* Y2NiZn16 (R3m): r2SCAN+DMFT at 600 K with a fixed double counting, paramagnetic paramagnetic DMFT band gap 0.0 eV, mass renormalisation factor within DMFT 1.04, γ per formula unit (DMFT) 15.1 mJ/(mol K²), max. local √⟨m_z²⟩ (DMFT) 0.89 μB, max. long-lived local moment m_z (DMFT, PM phase) 0.05 μB